Calculated properties

In$_{2}$Ir$_{2}$RhMgY$_{3}$ (Amm2, orthorhombic) by r²SCAN → principal component of the electric field gradient at the iridium site 22.4 ×10²¹ V/m², Ir-site field-gradient asymmetry parameter 0.58, absolute value of the nuclear quadrupole coupling constant of iridium 443 MHz, highest-frequency Ir NQR line 234 MHz
Sc-Ru-Pt compound Sc$_{2}$RuPt (P4/mmm, tetragonal) by r²SCAN → principal component of the electric field gradient at the platinum site -21.8 ×10²¹ V/m², Pt-site field-gradient asymmetry parameter 0.00
Cs$_{4}$AuSb (cesium gold antimonide) (C2/c, monoclinic) by r²SCAN → principal component of the electric field gradient at the gold site -15.5 ×10²¹ V/m², Au-site field-gradient asymmetry parameter 0.06, absolute value of the nuclear quadrupole coupling constant of gold 205 MHz, highest-frequency Au NQR line 103 MHz
Hf$_{4}$AuGaN$_{2}$ (hafnium gold gallium nitride) (P-6m2, hexagonal) by r²SCAN → principal component of the electric field gradient at the gold site -53.4 ×10²¹ V/m², Au-site field-gradient asymmetry parameter 0.00, absolute value of the nuclear quadrupole coupling constant of gold 706 MHz, highest-frequency Au NQR line 353 MHz
Mg-Hg-Pb compound Mg$_{6}$HgPb$_{2}$ (P-62m, hexagonal) by r²SCAN → principal component of the electric field gradient at the mercury site 23.9 ×10²¹ V/m², Hg-site field-gradient asymmetry parameter 0.00, absolute value of the nuclear quadrupole coupling constant of mercury 224 MHz, highest-frequency Hg NQR line 112 MHz
Sr-Ni-Ir compound Sr$_{2}$NiIr$_{2}$ (Immm, orthorhombic) by r²SCAN → principal component of the electric field gradient at the iridium site -10.1 ×10²¹ V/m², Ir-site field-gradient asymmetry parameter 0.32, absolute value of the nuclear quadrupole coupling constant of iridium 200 MHz, highest-frequency Ir NQR line 101 MHz
HgRbCl$_{2}$F (P2$_{1}$/m, monoclinic) by r2SCAN+rVV10 → principal component of the electric field gradient at the mercury site -35.8 ×10²¹ V/m², Hg-site field-gradient asymmetry parameter 0.74
La-Mg-Au-Ga compound LaMg$_{2}$AuGa (I4mm, tetragonal) by r²SCAN → principal component of the electric field gradient at the gold site -10.1 ×10²¹ V/m², Au-site field-gradient asymmetry parameter 0.00, absolute value of the nuclear quadrupole coupling constant of gold 134 MHz, highest-frequency Au NQR line 67.1 MHz
VMnNiPt (Pmmm) by r²SCAN → principal component of the electric field gradient at the platinum site -5.29 ×10²¹ V/m², Pt-site field-gradient asymmetry parameter 0.81
Ca-Ir-Al compound CaIrAl (Pbcm, orthorhombic) by r²SCAN → principal component of the electric field gradient at the iridium site 16.6 ×10²¹ V/m², Ir-site field-gradient asymmetry parameter 0.40
Sc-Au-Ga compound ScAuGa (Pnma, orthorhombic) by r²SCAN → principal component of the electric field gradient at the gold site 19.5 ×10²¹ V/m², Au-site field-gradient asymmetry parameter 0.02
Pt-Au-Zn compound Pt$_{2}$AuZn$_{2}$ (P4/mbm, tetragonal) by r²SCAN → principal component of the electric field gradient at the platinum site -10.6 ×10²¹ V/m², Pt-site field-gradient asymmetry parameter 0.90, principal component of the electric field gradient at the gold site 7.50 ×10²¹ V/m², Au-site field-gradient asymmetry parameter 0.00, absolute value of the nuclear quadrupole coupling constant of gold 99.2 MHz, highest-frequency Au NQR line 49.6 MHz